Computed values

Within r2SCAN, α-Ga$_{2}$O$_{3}$ (R-3c) with Al at 3.12% of the Ga positions and a dopant density of 1.3 × 10²¹ /cm³ (periodic charge-neutral doping, pristine r2SCAN lattice constants, SOC not included) (remark: not checked against measurements) is found to have a calculated band gap of the undoped host of 3.513 eV and a calculated gap between the doped cell's filled and empty bands (at the sampled k-points) of 3.542 eV.
the decomposition of surface-bound HCOOH to surface-bound COOH and H on Ru(0001) with 5.9 coadsorbed O atoms per nm² (in-plane cell area 1.02 nm²) was studied in r2SCAN+rVV10//rev-vdW-DF2 (remark: the same calculation in rev-vdW-DF2 missed its lab check on clean surfaces' barriers; the barrier may be too high, as the path starts above the reactants' lowest state), where its activation barrier from the adsorbed reactant equals 0.77 eV, its reverse activation barrier from the separately adsorbed products equals 0.90 eV and its energy of the transition state less that on the clean surface, both relative to the gas equals 0.53 eV.